Calculated properties

Q: What does r²SCAN give for LaCu4Au [F-43m]?
A: The smallest copper–copper separation d_min is 2.52 Å, the shortest Cu–Au bond length is 3.00 Å and the shortest La–Cu bond length is 3.01 Å.

Q: What does r2SCAN+rVV10 give for ZnRu(NH3)4(NO)(OH)Cl4 [Cmc21]?
A: The shortest O–H bond length is 0.97 Å, the shortest N–H bond length is 1.02 Å, the shortest O–N bond length is 1.15 Å, the shortest Ru–N bond length is 1.74 Å and the shortest Zn–Cl bond length is 2.25 Å.

Task: estimate the r²SCAN result for YCu5Al7 [Imm2].
Answer: shortest Cu–Al bond length 2.50 Å, smallest copper–copper separation d_min 2.52 Å, smallest aluminum–aluminum separation d_min 2.63 Å and shortest Y–Al bond length 2.98 Å

Q: What does r²SCAN give for La₂ZrPt₄Ga₃ [P4̄m2]?
A: The shortest Pt–Ga bond length is 2.52 Å, the shortest Zr–Pt bond length is 2.69 Å and the shortest La–Ga bond length is 3.28 Å.